Computed values

crystal  space group  theory  electron mass (in the ab plane) [m_e]  electron mass (along c) [m_e]
rhombohedral Bi₂Ti₃(PO₄)₆  R3  r2SCAN meta-GGA  24  17